Computed values

compound	space group	system	theory	remark	result
antifluorite Na$_{2}$Te	-	[001] axis strained uniaxially by -1%	PBEsol on HSE06 bands + spin-orbit coupling	-	electron mobility averaged over all directions at room temperature 129.8 cm²/Vs; μ$_{n}$ (∥ stress, 300 K) 129.4 cm²/Vs; average electron mobility perpendicular to the stress at room temperature 130.0 cm²/Vs
TaGe	P63/mmc	-	GGA-PBEsol	doubtful	Fermi velocity averaged over the Fermi surface 3.752 10⁵ m/s
HfNbN$_{2}$	#187	-	PET-OMAD-S (machine-learned potential)	-	volume 10.9 Å3/atom
NbRe$_{2}$	#139	-	GGA-PBEsol	-	theoretical density 16.60 g/cm^3; average nearest-neighbor distance ⟨d$_{NN}$⟩ 2.721 Å; lattice parameter along the a axis 3.150 Å; lattice parameter c 9.387 Å; average Re-site bond length (8 nearest neighbors) 2.722 Å